oxygen at the coincidence-lattice interface of iridium (111) with the nitrogen-terminated (0001) face of WC-type TaN (ground-state solute site, one solute per 1.02 nm² of interface, lattice-matched at 16:13 surface cells with a 13.9° twist, TaN strained by 2.7% and 2.7%) was studied in r²SCAN (remark: an idealized interface, with no sites tried inside the TaN), where its shortest O-Ta distance from the solute equals 1.86 Å and its Bader charge of the O solute equals -0.97 e.